Relaxed structures from a DFT study of Nb on W's site beside F on S's site in free-standing monolayer 2H-WS2

They can include metastable forms and reference structures, such as a clean host or a free molecule. Learned potentials proposed many of the starting structures, and made any amorphous part.

A slab (FNbS71W35), relaxed in HSE06:
108
Lattice="18.9535 0 0 -9.4768 16.4142 0 0 0 19" pbc="T T F"
S 3.165 1.842 7.945
S 15.783 1.842 7.939
S -0.002 1.854 7.898
S -1.606 4.56 7.932
S 1.602 4.559 7.936
S -7.883 15.475 7.93
S 7.879 15.474 7.927
S 6.316 1.829 7.976
S 9.472 1.827 7.98
S 12.629 1.829 7.971
S 4.743 4.563 7.976
S 7.896 4.562 7.985
S 11.05 4.562 7.982
S 14.204 4.564 7.971
S -3.167 7.295 7.969
S -0.002 7.292 7.959
S 3.162 7.293 7.972
S 6.318 7.294 7.984
S 9.473 7.295 7.986
S 12.629 7.296 7.981
S -4.741 10.027 7.977
S -1.583 10.028 7.97
S 1.577 10.027 7.971
S 4.736 10.025 7.977
S 7.895 10.027 7.982
S 11.053 10.028 7.982
S -6.318 12.757 7.972
S -3.161 12.764 7.972
S -0.003 12.764 7.972
S 3.155 12.763 7.971
S 6.313 12.756 7.971
S 9.475 12.76 7.976
S -4.734 15.502 7.965
S -1.581 15.503 7.973
S 1.573 15.502 7.971
S 4.728 15.501 7.961
Nb -0.003 0.005 9.481
W 3.151 0.012 9.506
W 6.316 0.001 9.529
W 9.474 -0.001 9.533
W 12.632 0.001 9.524
W 15.797 0.012 9.501
W -1.582 2.744 9.459
W 1.574 2.744 9.463
W 4.728 2.737 9.53
W 7.892 2.737 9.539
W 11.055 2.737 9.536
W 14.219 2.737 9.524
W -0.003 5.448 9.498
W -3.159 5.469 9.523
W 3.153 5.468 9.528
W 6.315 5.472 9.542
W 9.474 5.471 9.544
W 12.633 5.472 9.538
W -1.582 8.199 9.523
W 1.576 8.199 9.525
W 4.734 8.203 9.538
W 7.894 8.207 9.544
W 11.054 8.207 9.542
W 14.214 8.204 9.535
W -6.318 10.94 9.536
W -3.16 10.94 9.531
W -0.003 10.938 9.528
W 3.154 10.939 9.531
W 6.312 10.94 9.536
W 9.474 10.942 9.538
W -7.895 13.677 9.527
W -4.742 13.678 9.527
W -1.582 13.677 9.53
W 1.577 13.677 9.528
W 4.736 13.678 9.524
W 7.889 13.677 9.526
F -0.005 1.878 10.701
S 3.111 1.828 11.06
S 6.305 1.822 11.091
S 9.475 1.821 11.094
S 12.643 1.822 11.086
S 15.834 1.828 11.055
S -1.567 4.526 11.057
S 1.559 4.526 11.06
S 4.728 4.557 11.092
S 7.893 4.558 11.101
S 11.057 4.557 11.098
S 14.22 4.556 11.087
S -3.155 7.288 11.086
S -0.004 7.268 11.07
S 3.148 7.288 11.089
S 6.312 7.295 11.1
S 9.475 7.296 11.102
S 12.637 7.294 11.097
S -4.736 10.029 11.093
S -1.579 10.022 11.085
S 1.574 10.023 11.086
S 4.731 10.03 11.094
S 7.893 10.034 11.098
S 11.055 10.034 11.098
S -6.318 12.768 11.089
S -3.163 12.767 11.087
S -0.002 12.763 11.086
S 3.158 12.768 11.086
S 6.312 12.769 11.087
S 9.473 12.775 11.086
S -7.889 15.514 11.083
S -4.752 15.511 11.076
S -1.584 15.501 11.089
S 1.581 15.501 11.086
S 4.746 15.512 11.071
S 7.881 15.514 11.081

A slab (FNbS71W35, charge -1, net moment 1 μB), relaxed in HSE06:
108
Lattice="18.9535 0 0 -9.4768 16.4142 0 0 0 19" pbc="T T F"
S 3.225 1.799 7.883
S 1.589 4.632 7.876
S 4.757 4.571 7.946
S 6.344 1.816 7.957
S 9.484 1.822 7.981
S 12.632 1.824 7.987
S 15.787 1.835 7.982
S -0.004 1.856 7.954
S -1.609 4.532 7.979
S 7.911 4.563 7.975
S 11.062 4.563 7.993
S 14.212 4.563 8
S -3.165 7.285 8.001
S -0.014 7.297 7.974
S 3.165 7.322 7.954
S 6.327 7.307 7.975
S 9.483 7.301 7.995
S 12.636 7.297 8.005
S -4.741 10.026 8.005
S -1.587 10.026 7.992
S 1.573 10.035 7.978
S 4.739 10.038 7.981
S 7.902 10.038 7.996
S 11.057 10.034 8.007
S -6.324 12.761 8.002
S -3.163 12.757 7.993
S -0.005 12.76 7.986
S 3.154 12.765 7.983
S 6.314 12.763 7.99
S 9.476 12.77 8.008
S -7.907 15.484 7.972
S -4.734 15.487 7.975
S -1.576 15.492 7.978
S 1.574 15.497 7.982
S 4.726 15.498 7.981
S 7.881 15.485 7.976
W 1.664 2.788 9.356
W 3.156 0.011 9.511
W 6.322 0 9.526
W 15.778 0.003 9.538
W 4.749 2.731 9.49
W 7.9 2.735 9.53
W 11.054 2.734 9.545
W 14.208 2.733 9.549
W 17.363 2.716 9.532
W 0 5.45 9.505
W 3.159 5.486 9.487
W 6.322 5.475 9.521
W 9.478 5.472 9.546
W -1.581 8.2 9.548
W 1.58 8.204 9.525
W 4.737 8.21 9.53
W 7.897 8.21 9.547
W -0.003 10.937 9.544
W 3.153 10.94 9.539
W 6.311 10.942 9.548
W -4.738 13.677 9.548
W -1.581 13.675 9.544
W 1.574 13.674 9.542
W 4.73 13.675 9.543
W -0.003 16.41 9.538
W 3.149 16.41 9.541
Nb 18.933 0.025 9.554
W 12.635 5.471 9.559
W 15.799 5.46 9.559
W -4.737 8.202 9.563
W 11.056 8.209 9.561
W -6.317 10.942 9.564
W -3.159 10.939 9.557
W 9.475 10.946 9.562
W -7.897 13.684 9.561
W 7.884 13.674 9.556
F -0.322 1.714 10.882
S 3.109 1.851 11.02
S 1.582 4.503 11.02
S 6.304 1.829 11.076
S 9.469 1.821 11.096
S 12.628 1.817 11.103
S 15.788 1.819 11.097
S -1.549 4.528 11.093
S 4.727 4.555 11.052
S 7.887 4.558 11.09
S 11.05 4.555 11.108
S 14.215 4.552 11.114
S -3.15 7.285 11.115
S 0.01 7.266 11.079
S 3.155 7.28 11.076
S 6.31 7.289 11.09
S 9.47 7.293 11.109
S 12.635 7.293 11.12
S -4.734 10.029 11.119
S -1.574 10.023 11.108
S 1.578 10.018 11.094
S 4.729 10.024 11.098
S 7.889 10.03 11.11
S 11.054 10.033 11.12
S -6.314 12.773 11.116
S -3.159 12.77 11.108
S -0.002 12.762 11.101
S 3.151 12.761 11.1
S 6.303 12.761 11.108
S 9.471 12.775 11.115
S -7.875 15.526 11.117
S -4.745 15.521 11.082
S -1.586 15.505 11.095
S 1.572 15.498 11.099
S 4.726 15.502 11.098
S 7.855 15.495 11.124

A slab (FNbS71W35, charge -1, net moment 1 μB), relaxed in HSE06:
108
Lattice="18.9535 0 0 -9.4768 16.4142 0 0 0 19" pbc="T T F"
S 15.723 1.802 7.883
S -1.593 4.636 7.878
S 14.193 4.574 7.947
S 3.162 1.838 7.982
S 6.317 1.827 7.986
S 9.466 1.824 7.98
S 12.605 1.819 7.957
S -0.001 1.86 7.954
S 1.605 4.535 7.98
S 4.737 4.566 7.999
S 7.888 4.566 7.992
S 11.039 4.566 7.975
S -3.169 7.325 7.955
S 0.01 7.299 7.975
S 3.161 7.288 8.001
S 6.313 7.3 8.004
S 9.466 7.304 7.994
S 12.623 7.31 7.976
S -4.743 10.041 7.982
S -1.577 10.037 7.979
S 1.583 10.028 7.992
S 4.737 10.028 8.005
S 7.893 10.037 8.005
S 11.048 10.04 7.995
S -6.319 12.766 7.99
S -3.158 12.767 7.983
S 0.001 12.763 7.985
S 3.158 12.76 7.992
S 6.32 12.764 8.001
S 9.473 12.773 8.006
S -7.886 15.488 7.975
S -4.731 15.501 7.98
S -1.579 15.499 7.98
S 1.571 15.495 7.977
S 4.728 15.49 7.974
S 7.902 15.488 7.971
W 17.283 2.79 9.356
W 3.171 0.006 9.537
W 6.323 -0.001 9.54
W 9.475 -0.001 9.537
W 12.627 0.003 9.526
W 15.792 0.014 9.51
W 1.586 2.719 9.533
W 4.742 2.736 9.548
W 7.895 2.737 9.544
W 11.049 2.738 9.53
W 14.199 2.734 9.491
W -3.164 5.489 9.489
W -0.004 5.452 9.507
W 9.472 5.475 9.546
W 12.627 5.478 9.521
W -4.741 8.213 9.531
W -1.584 8.206 9.526
W 1.576 8.203 9.548
W 11.052 8.213 9.547
W -6.316 10.945 9.548
W -3.157 10.943 9.539
W -0.001 10.94 9.544
W -4.734 13.678 9.542
W -1.578 13.677 9.541
W 1.577 13.677 9.543
W 4.734 13.68 9.547
Nb 0.016 0.029 9.552
W 3.151 5.463 9.559
W 6.315 5.474 9.558
W 4.733 8.205 9.563
W 7.893 8.211 9.56
W 3.154 10.942 9.556
W 6.313 10.945 9.563
W 9.474 10.949 9.56
W -7.888 13.678 9.555
W 7.893 13.687 9.56
F 0.316 1.716 10.883
S 15.839 1.853 11.021
S -1.586 4.505 11.022
S 3.162 1.822 11.097
S 6.322 1.82 11.102
S 9.48 1.824 11.095
S 12.644 1.831 11.077
S 1.546 4.531 11.094
S 4.735 4.555 11.114
S 7.899 4.558 11.107
S 11.061 4.56 11.09
S 14.222 4.558 11.053
S -3.159 7.283 11.078
S -0.014 7.269 11.08
S 3.146 7.288 11.115
S 6.315 7.295 11.119
S 9.479 7.296 11.108
S 12.639 7.292 11.091
S -4.734 10.027 11.098
S -1.582 10.021 11.095
S 1.571 10.026 11.108
S 4.731 10.032 11.118
S 7.896 10.036 11.119
S 11.06 10.033 11.11
S -6.307 12.765 11.107
S -3.156 12.765 11.099
S -0.002 12.765 11.101
S 3.154 12.772 11.108
S 6.31 12.776 11.115
S 9.478 12.779 11.114
S -7.86 15.498 11.122
S -4.731 15.505 11.097
S -1.576 15.501 11.098
S 1.581 15.507 11.094
S 4.74 15.524 11.081
S 7.871 15.53 11.116

A slab (FNbS71W35, charge -2), relaxed in HSE06:
108
Lattice="18.9535 0 0 -9.4768 16.4142 0 0 0 19" pbc="T T F"
S -0.016 1.836 7.923
S 3.206 1.803 7.885
S 4.763 4.574 7.942
S 1.598 4.654 7.856
S 3.172 7.332 7.948
S 6.341 1.818 7.959
S 9.486 1.825 7.992
S 12.64 1.824 8.002
S 15.822 1.841 8.029
S -1.595 4.507 8.008
S 7.918 4.564 7.983
S 11.072 4.563 8.011
S 14.227 4.559 8.023
S -3.157 7.271 8.021
S -0.013 7.318 7.962
S 6.334 7.311 7.98
S 9.492 7.302 8.009
S 12.646 7.294 8.025
S -4.739 10.024 8.022
S -1.589 10.033 8
S 1.575 10.048 7.978
S 4.743 10.044 7.985
S 7.909 10.041 8.008
S 11.063 10.035 8.024
S -6.327 12.767 8.023
S -3.166 12.762 8.005
S -0.006 12.768 7.992
S 3.156 12.773 7.991
S 6.317 12.768 8.002
S 9.481 12.774 8.025
S -7.919 15.492 8
S -4.739 15.491 7.983
S -1.577 15.496 7.986
S 1.577 15.502 7.993
S 4.733 15.505 7.996
S 7.892 15.496 8.012
W 1.603 2.809 9.316
W 3.152 0.018 9.516
W 6.319 0.005 9.531
W 9.473 -0.001 9.548
W 4.741 2.735 9.481
W 7.896 2.736 9.537
W 0.032 5.472 9.486
W 3.162 5.492 9.475
W 6.324 5.477 9.522
W 1.582 8.214 9.518
W 4.74 8.214 9.531
W -0.001 10.944 9.548
W 3.155 10.945 9.543
W 1.574 13.678 9.549
Nb -0.021 0.062 9.603
W -1.51 2.683 9.581
W 11.057 2.732 9.56
W 14.207 2.735 9.569
W -3.141 5.447 9.583
W 9.482 5.472 9.558
W 12.646 5.468 9.578
W -4.727 8.199 9.58
W -1.573 8.206 9.553
W 7.901 8.211 9.556
W 11.063 8.208 9.577
W -6.312 10.944 9.581
W -3.156 10.944 9.569
W 6.312 10.943 9.557
W 9.479 10.948 9.577
W -7.901 13.688 9.584
W -4.738 13.685 9.562
W -1.582 13.679 9.553
W 4.73 13.678 9.555
W 7.885 13.669 9.572
W 3.152 16.41 9.556
W 6.301 16.411 9.566
S 3.055 1.881 10.993
S 1.576 4.497 11.008
S 4.721 4.555 11.045
F -0.455 1.579 11.091
S 6.288 1.835 11.078
S 9.464 1.823 11.106
S 12.627 1.814 11.121
S 15.798 1.824 11.112
S -1.495 4.53 11.11
S 14.227 4.548 11.138
S 7.885 4.558 11.096
S 11.053 4.554 11.122
S -3.132 7.281 11.127
S 0.023 7.272 11.074
S 3.153 7.28 11.071
S 6.309 7.289 11.094
S 9.472 7.292 11.121
S 12.643 7.292 11.136
S -4.727 10.029 11.134
S -1.568 10.027 11.115
S 1.581 10.021 11.095
S 4.728 10.024 11.102
S 7.889 10.029 11.12
S 11.058 10.033 11.136
S -6.311 12.777 11.131
S -3.157 12.776 11.12
S -0.002 12.766 11.108
S 3.15 12.762 11.107
S 6.3 12.757 11.12
S 9.471 12.774 11.135
S -7.864 15.536 11.142
S -4.749 15.535 11.09
S -1.59 15.51 11.102
S 1.569 15.5 11.109
S 4.722 15.498 11.119
S 7.848 15.477 11.144

A slab (FNbS71W35, charge +1, net moment 1 μB), relaxed in rev-vdW-DF2:
108
Lattice="19.0394 0 0 -9.5197 16.4886 0 0 0 19" pbc="T T F"
S 0 1.872 7.88
S 3.184 1.852 7.927
S 15.855 1.851 7.926
S -1.61 4.585 7.916
S 1.611 4.585 7.916
S 0 7.331 7.943
S -7.92 15.546 7.921
S 7.921 15.546 7.921
S -4.751 15.577 7.948
S 4.751 15.577 7.948
S 6.346 1.839 7.959
S 9.52 1.841 7.964
S 12.694 1.839 7.958
S 4.767 4.589 7.958
S 7.937 4.584 7.966
S 11.103 4.584 7.966
S 14.272 4.589 7.957
S -3.181 7.329 7.954
S 3.181 7.329 7.955
S 6.347 7.329 7.965
S 9.52 7.333 7.97
S 12.692 7.329 7.965
S -4.76 10.077 7.963
S -1.585 10.075 7.954
S 1.585 10.075 7.954
S 4.76 10.077 7.963
S 7.936 10.075 7.967
S 11.103 10.075 7.967
S -6.339 12.815 7.956
S -3.174 12.823 7.958
S 0 12.827 7.957
S 3.174 12.823 7.957
S 6.339 12.815 7.956
S 9.52 12.829 7.966
S -1.582 15.574 7.957
S 1.581 15.574 7.957
Nb 0 0.027 9.489
W 3.164 0.011 9.507
W 6.351 0.002 9.53
W 9.52 0.007 9.536
W 12.688 0.002 9.529
W 15.876 0.011 9.506
W -1.587 2.76 9.461
W 1.587 2.76 9.461
W 4.753 2.757 9.531
W 7.928 2.75 9.54
W 11.112 2.75 9.54
W 14.286 2.757 9.53
W -3.168 5.495 9.528
W 0 5.478 9.498
W 3.168 5.495 9.529
W 6.349 5.498 9.541
W 9.52 5.502 9.545
W 12.69 5.498 9.541
W -4.759 8.246 9.539
W -1.589 8.238 9.526
W 1.589 8.238 9.526
W 4.758 8.246 9.538
W 7.928 8.244 9.544
W 11.112 8.244 9.544
W -3.167 10.989 9.535
W 0 10.993 9.532
W 3.166 10.989 9.535
W 6.349 10.99 9.539
W 9.52 11.003 9.542
W 12.691 10.99 9.54
W -7.915 13.736 9.533
W -4.76 13.748 9.53
W -1.59 13.741 9.533
W 1.59 13.741 9.533
W 4.76 13.748 9.53
W 7.915 13.736 9.533
F -0.001 1.894 10.726
S 3.127 1.841 11.077
S 6.334 1.833 11.109
S 9.52 1.836 11.114
S 12.705 1.833 11.109
S 15.911 1.841 11.076
S -1.567 4.547 11.078
S 1.567 4.547 11.078
S 4.753 4.583 11.111
S 7.933 4.58 11.119
S 11.107 4.58 11.119
S 14.287 4.583 11.11
S -3.168 7.322 11.108
S 0 7.304 11.09
S 3.167 7.322 11.108
S 6.341 7.329 11.119
S 9.52 7.333 11.12
S 12.699 7.328 11.12
S -4.755 10.078 11.113
S -1.581 10.068 11.108
S 1.581 10.069 11.108
S 4.755 10.079 11.113
S 7.934 10.079 11.118
S 11.105 10.079 11.118
S -6.337 12.826 11.113
S -3.176 12.826 11.108
S 0 12.826 11.108
S 3.176 12.827 11.108
S 6.337 12.826 11.112
S 9.52 12.841 11.107
S -7.924 15.587 11.101
S -4.769 15.589 11.096
S -1.587 15.574 11.109
S 1.587 15.574 11.109
S 4.769 15.589 11.095
S 7.924 15.587 11.1

A slab (FNbS71W35), relaxed in rev-vdW-DF2:
108
Lattice="19.0394 0 0 -9.5197 16.4886 0 0 0 19" pbc="T T F"
S -0.001 1.866 7.878
S 3.182 1.851 7.924
S 15.858 1.851 7.927
S -1.613 4.584 7.918
S 1.612 4.584 7.916
S 0 7.329 7.942
S -7.918 15.546 7.913
S 7.916 15.546 7.914
S -4.752 15.572 7.946
S 4.752 15.572 7.949
S 6.348 1.839 7.957
S 9.521 1.837 7.965
S 12.692 1.839 7.96
S 4.768 4.586 7.957
S 7.936 4.585 7.967
S 11.105 4.584 7.969
S 14.272 4.586 7.96
S -3.18 7.329 7.956
S 3.18 7.33 7.954
S 6.35 7.331 7.966
S 9.52 7.33 7.972
S 12.689 7.33 7.968
S -4.76 10.073 7.962
S -1.588 10.075 7.955
S 1.588 10.076 7.955
S 4.76 10.074 7.962
S 7.934 10.076 7.968
S 11.105 10.075 7.968
S -6.345 12.816 7.957
S -3.172 12.822 7.956
S 0 12.824 7.956
S 3.173 12.823 7.957
S 6.344 12.816 7.958
S 9.519 12.821 7.963
S -1.584 15.574 7.956
S 1.585 15.574 7.957
Nb 0 0.01 9.484
W 3.166 0.012 9.502
W 6.346 0.003 9.527
W 9.52 0.001 9.535
W 12.693 0.003 9.53
W 15.873 0.012 9.505
W -1.583 2.759 9.461
W 1.583 2.759 9.458
W 4.752 2.751 9.528
W 7.931 2.751 9.539
W 11.109 2.751 9.541
W 14.288 2.751 9.531
W -3.171 5.495 9.529
W 0 5.475 9.496
W 3.171 5.495 9.526
W 6.347 5.499 9.541
W 9.52 5.498 9.546
W 12.693 5.499 9.543
W -4.758 8.243 9.539
W -1.586 8.238 9.526
W 1.586 8.238 9.525
W 4.758 8.243 9.538
W 7.933 8.246 9.545
W 11.107 8.246 9.546
W -6.344 10.991 9.539
W -3.172 10.991 9.533
W 0 10.989 9.53
W 3.172 10.991 9.534
W 6.343 10.991 9.539
W 9.52 10.995 9.542
W -7.928 13.742 9.53
W -4.761 13.741 9.527
W -1.587 13.74 9.531
W 1.587 13.741 9.532
W 4.761 13.741 9.529
W 7.928 13.742 9.53
F 0 1.887 10.722
S 3.125 1.839 11.073
S 6.335 1.832 11.106
S 9.519 1.831 11.113
S 12.704 1.832 11.109
S 15.915 1.839 11.076
S -1.568 4.547 11.077
S 1.57 4.546 11.075
S 4.752 4.579 11.107
S 7.93 4.58 11.118
S 11.108 4.58 11.12
S 14.287 4.579 11.11
S -3.165 7.323 11.108
S 0 7.301 11.088
S 3.166 7.322 11.106
S 6.342 7.329 11.118
S 9.519 7.331 11.122
S 12.697 7.33 11.119
S -4.755 10.077 11.113
S -1.584 10.069 11.105
S 1.583 10.069 11.104
S 4.755 10.076 11.113
S 7.932 10.081 11.118
S 11.108 10.082 11.118
S -6.344 12.829 11.108
S -3.175 12.827 11.106
S 0 12.822 11.105
S 3.174 12.827 11.107
S 6.344 12.828 11.109
S 9.52 12.836 11.106
S -7.922 15.588 11.1
S -4.772 15.585 11.091
S -1.59 15.573 11.106
S 1.589 15.573 11.107
S 4.772 15.584 11.094
S 7.923 15.588 11.102

A slab (FNbS71W35, charge -1, net moment 1 μB), relaxed in rev-vdW-DF2:
108
Lattice="19.0394 0 0 -9.5197 16.4886 0 0 0 19" pbc="T T F"
S 3.226 1.822 7.874
S 6.369 1.83 7.941
S -0.003 1.865 7.927
S 1.605 4.641 7.864
S 4.778 4.592 7.933
S -0.009 7.331 7.949
S 3.182 7.352 7.937
S -7.941 15.559 7.95
S 9.526 1.833 7.963
S 12.692 1.834 7.967
S 15.864 1.843 7.961
S -1.612 4.554 7.956
S 7.946 4.585 7.959
S 11.112 4.584 7.974
S 14.279 4.583 7.979
S -3.177 7.318 7.977
S 6.356 7.34 7.959
S 9.527 7.335 7.976
S 12.695 7.33 7.983
S -4.761 10.072 7.981
S -1.592 10.074 7.968
S 1.583 10.081 7.956
S 4.762 10.084 7.962
S 7.938 10.084 7.976
S 11.107 10.081 7.984
S -6.351 12.822 7.978
S -3.176 12.818 7.969
S -0.003 12.821 7.963
S 3.17 12.824 7.962
S 6.344 12.822 7.969
S 9.52 12.831 7.985
S -4.755 15.563 7.953
S -1.583 15.566 7.957
S 1.583 15.57 7.961
S 4.75 15.57 7.961
S 7.918 15.557 7.954
W 1.648 2.797 9.368
Nb -0.017 0.03 9.55
W 3.168 0.016 9.506
W 6.35 0.002 9.524
W 15.854 0.002 9.534
W 4.767 2.746 9.494
W 7.934 2.749 9.531
W 11.106 2.748 9.544
W 14.276 2.746 9.546
W 17.455 2.73 9.525
W 0.009 5.475 9.497
W 3.175 5.511 9.491
W 6.351 5.501 9.523
W 9.522 5.498 9.545
W -1.585 8.239 9.54
W 1.589 8.242 9.521
W 4.759 8.248 9.53
W 7.934 8.249 9.545
W -3.171 10.991 9.549
W -0.002 10.989 9.538
W 3.169 10.991 9.536
W 6.341 10.993 9.545
W -4.758 13.742 9.542
W -1.588 13.739 9.538
W 1.583 13.738 9.537
W 4.753 13.739 9.54
W -0.002 16.486 9.536
W 3.166 16.486 9.538
W -3.165 5.485 9.554
W 12.695 5.496 9.555
W -4.755 8.24 9.556
W 11.109 8.248 9.556
W -6.343 10.994 9.557
W 9.519 10.999 9.557
W -7.931 13.75 9.556
W 7.92 13.739 9.551
F -0.298 1.726 10.91
S 3.112 1.859 11.04
S 1.583 4.524 11.042
S 6.332 1.837 11.095
S 9.513 1.83 11.112
S 12.689 1.827 11.118
S 15.872 1.83 11.108
S -1.549 4.55 11.105
S 4.749 4.577 11.074
S 7.925 4.58 11.108
S 11.104 4.577 11.123
S 14.284 4.574 11.127
S -3.16 7.32 11.125
S 0.011 7.3 11.089
S 3.168 7.316 11.094
S 6.34 7.325 11.108
S 9.516 7.329 11.124
S 12.696 7.328 11.131
S -4.754 10.076 11.129
S -1.58 10.07 11.118
S 1.585 10.065 11.107
S 4.752 10.072 11.113
S 7.928 10.079 11.124
S 11.107 10.081 11.132
S -6.341 12.833 11.126
S -3.172 12.829 11.119
S -0.002 12.821 11.113
S 3.167 12.821 11.113
S 6.333 12.821 11.122
S 9.516 12.837 11.127
S -7.909 15.599 11.13
S -4.768 15.594 11.094
S -1.593 15.575 11.108
S 1.581 15.57 11.113
S 4.751 15.574 11.112
S 7.895 15.568 11.136

A slab (FNbS71W35, charge -2), relaxed in rev-vdW-DF2:
108
Lattice="19.0394 0 0 -9.5197 16.4886 0 0 0 19" pbc="T T F"
S 1.603 4.651 7.846
S -0.009 1.84 7.869
S 3.205 1.817 7.878
S 6.363 1.827 7.945
S 4.779 4.589 7.929
S -0.014 7.347 7.939
S 3.183 7.357 7.931
S 9.526 1.832 7.974
S 12.696 1.831 7.979
S 15.907 1.857 8.013
S -1.604 4.53 7.981
S 7.949 4.582 7.967
S 11.118 4.581 7.991
S 14.287 4.578 7.998
S -3.173 7.304 7.995
S 6.358 7.339 7.962
S 9.531 7.332 7.988
S 12.7 7.325 8.001
S -4.761 10.069 7.998
S -1.597 10.079 7.976
S 1.581 10.09 7.956
S 4.762 10.087 7.965
S 7.941 10.085 7.986
S 11.11 10.08 8.001
S -6.357 12.826 8
S -3.181 12.821 7.983
S -0.007 12.826 7.97
S 3.17 12.83 7.969
S 6.344 12.826 7.979
S 9.523 12.832 8
S -7.955 15.566 7.979
S -4.763 15.563 7.964
S -1.586 15.567 7.968
S 1.584 15.573 7.973
S 4.757 15.578 7.975
S 7.93 15.571 7.989
W 1.58 2.807 9.336
W 3.163 0.017 9.517
W 6.345 0.003 9.532
W 4.755 2.745 9.487
W 7.929 2.746 9.539
W 0.026 5.493 9.483
W 3.172 5.51 9.479
W 6.348 5.498 9.524
W -1.581 8.242 9.546
W 1.587 8.248 9.516
W 4.757 8.248 9.53
W -0.003 10.993 9.543
W 3.168 10.994 9.538
W -1.59 13.74 9.549
W 1.58 13.739 9.545
W -0.005 16.487 9.547
Nb -0.018 0.081 9.596
W -1.47 2.703 9.566
W 11.108 2.74 9.558
W 14.27 2.748 9.562
W -3.161 5.472 9.574
W 9.522 5.495 9.557
W 12.702 5.491 9.573
W -4.748 8.236 9.573
W 7.934 8.247 9.553
W 11.111 8.245 9.572
W -6.342 10.993 9.574
W -3.172 10.993 9.562
W 6.338 10.992 9.552
W 9.52 10.999 9.571
W -4.76 13.747 9.558
W 4.751 13.742 9.55
W 7.921 13.732 9.566
W -7.939 13.751 9.578
W 3.167 16.486 9.552
W 6.336 16.486 9.56
S 3.061 1.881 11.019
S 1.569 4.518 11.032
S 6.314 1.84 11.099
S 9.507 1.829 11.123
S 12.689 1.821 11.138
S 15.895 1.841 11.112
S -1.504 4.547 11.122
S 4.739 4.574 11.067
S 7.919 4.578 11.114
S 11.103 4.573 11.136
S 14.291 4.567 11.148
S -3.148 7.313 11.137
S 0.018 7.303 11.087
S 3.163 7.311 11.088
S 6.335 7.321 11.11
S 9.514 7.325 11.134
S 12.699 7.325 11.147
S -4.75 10.074 11.144
S -1.577 10.072 11.126
S 1.585 10.065 11.107
S 4.748 10.069 11.116
S 7.924 10.076 11.132
S 11.106 10.079 11.147
S -6.342 12.834 11.142
S -3.172 12.831 11.133
S -0.003 12.822 11.121
S 3.164 12.82 11.12
S 6.329 12.817 11.131
S 9.513 12.833 11.147
S -4.773 15.601 11.107
S -1.597 15.578 11.118
S 1.578 15.569 11.123
S 4.748 15.571 11.131
F -0.425 1.576 11.15
S -7.906 15.605 11.154
S 7.888 15.552 11.152
